DFT results

DFT-PBEsol predicts that Y6FeCu3 [P-6] has a mean density of states in a window of roughly ±0.4 eV centred on EF of 1.130 states/eV per atom, an electron spin polarization in an energy window around EF of -5.00 %, a largest local spin magnetic moment μ_spin of 1.711 Bohr magnetons and an alloy formation enthalpy from the P63/m parent compounds Y₃Cu₂ and Y₃Fe₂ of 10.21 meV atom⁻¹.
DFT-r2SCAN predicts that Bi on the Ge site in ordered Si₁.₅Ge₀.₅C [P3m1, #156] (1 in every 4 substituted) has a mean density of states in a window of roughly ±0.4 eV centred on EF of 0.187 states/eV per atom.